Computed values

Compound, System, Theory, Remark, Result
amorphous In-Ga-Zn-O (In:Ga:Zn = 1:3:6), "Ga atom (neighbours O at 1.81, 1.84, 1.87 and 1.87 Å; nearest metal Zn at 2.84 Å; 4.39 Å from the defect) at an O vacancy holding one H (charge 0; as H on metal; the missing O was bonded to 1 In, 1 Ga and 1 Zn; nearest metals Ga at 2.1 Å, Zn at 2.2 Å, In at 2.2 Å, Zn at 3.3 Å and Zn at 3.5 Å)", LAK on r2SCAN geometries, a learned potential made the glass; it may ionize in a larger cell; this form is never the stable one in HSE06, s-orbital spin population in the atom's PAW sphere 0.004 electrons; p-orbital spin population in the atom's PAW sphere 0.003 electrons; l = 2 spin population in the atom's PAW augmentation sphere 0.001 electrons
amorphous In-Ga-Zn-O (In:Ga:Zn = 1:1:2), "Zn atom (neighbours O at 1.86, 1.87 and 1.97 Å; nearest metal Ga at 2.89 Å; 2.34 Å from the defect) at an O vacancy (charge +1; the missing O was bonded to 2 Ga and 1 Zn; nearest metals Ga at 1.9 Å, Zn at 2.3 Å, Ga at 2.4 Å, Zn at 3.1 Å and Ga at 3.5 Å)", HSE06 on r2SCAN geometries, a learned potential made the glass; this form is never the stable one in HSE06, s-orbital spin population in the atom's PAW sphere 0.011 electrons; p-orbital spin population in the atom's PAW sphere 0.027 electrons; l = 2 spin population in the atom's PAW augmentation sphere 0.021 electrons
low-density amorphous structure of InGaZnO4 at 5.24 grams per cubic centimetre, "H atom (neighbours Zn at 1.54 Å (which has 3 O), In at 2.31 Å (6 O); nearest O at 2.47 and 2.55 Å) at an O vacancy with one H 4.1 Å away (charge 0; as H on metal; the missing O was bonded to 2 In and 1 Zn; the metals nearest to the vacant site are In at 1.8 Å, In at 1.9 Å, Zn at 2.2 Å, Zn at 2.5 Å and In at 3.5 Å)", HSE06 on r2SCAN geometries, a learned potential made the glass; this form is never the stable one in HSE06, s-orbital spin population in the atom's PAW sphere 0.002 electrons
amorphous In-Ga-Zn-O (In:Ga:Zn = 2:1:1), "O atom (neighbours Zn at 1.98 Å (which has 5 O), In at 2.07 Å (6 O), In at 2.08 Å (4 O); 2.6 Å from the defect) at an O vacancy with one H 3.4 Å away (charge 0; as H on metal; the missing O was bonded to 3 In and 1 Zn; the metals nearest to the vacant site are Ga at 1.7 Å, In at 1.8 Å, In at 2.3 Å, Zn at 2.9 Å and In at 3.6 Å)", HSE06 on r2SCAN geometries, a learned potential made the glass; this form is never the stable one in HSE06, s-orbital spin population in the atom's PAW sphere 0.006 electrons; p-orbital spin population in the atom's PAW sphere 0.061 electrons